Simulation summary

The band of the bend of CH bonded to two C and Hf (mixed with the C-C stretch of CH bonded to two C and Hf; the 3rd highest in wavenumber of 5 such; 8 modes per cell) at the reacting site after the step O-Hf(C5H5)2Cl* + H2O → O-Hf(C5H5)2(OH)* + HCl (earlier: HfCp2Cl2 binds at O-H and loses Cl as HCl) on α-cristobalite SiO2(101) with a single-silanol density of 4.9 nm⁻² (1.6 nm² supercell) was studied in r2SCAN+rVV10 (remark: not checked against measurements; the product may have lower forms), where its infrared intensity (per cell, field normal to the surface) equals 91 km/mol.